* amorphous In-Ga-Zn-O (In:Ga:Zn = 2:1:1), O atom (bonded to 2 In and 2 Zn at 2.00 to 2.18 Å), defect-free, quenched sample 5: LAK on r²SCAN geometries (remark: such values missed their lab check; a learned potential made the glass) quadrupole coupling C_Q of ¹⁷O -2.53 MHz
* the aqueous conversion of [CdCl3(H2O)3]⁻ (octahedral, singlet) to [CdCl3(H2O)2]⁻ (trigonal bipyramidal, singlet), balanced by liquid water: ωB97M-V/SMD//B3LYP-D4 with 12 explicit outer waters and a learned potential's vibrations (remark: not checked against measurements; unsure by about 10 kJ/mol) standard Gibbs energy change at 25 °C 18.0 kJ/mol
* amorphous In-Ga-Zn-O (In:Ga:Zn = 2:2:1), O atom (bonded to 4 In; to 3 In without the defect; 2.91 Å from the defect) at interstitial H (charge -1; as H on metal; nearest metals In at 1.9 Å, In at 1.9 Å, Zn at 3.0 Å, Ga at 3.3 Å and In at 3.4 Å): LAK on r²SCAN geometries (remark: such values missed their lab check; a learned potential made the glass; usually not the lowest form at this charge) quadrupole coupling C_Q of ¹⁷O 3.64 MHz
* free pair of neutral sodium and copper atoms, lowest electronic state found, relative to the separate atoms: scalar-relativistic r²SCAN (remark: not checked against measurements) interaction energy (1 Å apart) 48.98 eV, interaction energy (1.1 Å apart) 29.75 eV, interaction energy (1.2 Å apart) 18.29 eV, interaction energy (1.3 Å apart) 11.34 eV, interaction energy (1.4 Å apart) 7.018 eV, interaction energy (1.5 Å apart) 4.234 eV
* Sn in place of one Co atom 0.9 Å below the Co/Si-terminated CoSi(100) surface, Sn relaxes off the site: r²SCAN+rVV10 on rescaled rev-vdW-DF2 geometries (remark: the same calculation in rev-vdW-DF2 missed its lab check on pure metals; the slab may have a lower magnetic state; the clean slab may be magnetic) substitution energy (Sn taken from solid α-Sn, Co returned to ferromagnetic solid Co) 0.30 eV
* the reactant complex of the gas-phase oxidative addition Mo(CO)5 + SiH2Cl2 → MoH(SiHCl2)(CO)5, singlet: PW6B95-D3(BJ)//ωB97X-D3(BJ) (remark: not checked against measurements) enthalpy at 298 K relative to the separated reactants -61.6 kJ/mol
* Cl⁺ elimination from ReO2Cl2⁺ in vacuum to yield ReO2Cl: ωB97M-V//ωB97X-D3(BJ) (remark: not checked against measurements) dissociation energy at 0 K 7.10 eV
* an isolated pair of neutral Tc and Pt atoms, lowest electronic state found, relative to the separate atoms: scalar-relativistic PBE0 (remark: not checked against measurements) interaction energy (0.9 Å apart) 408.6 eV, interaction energy (1 Å apart) 245.9 eV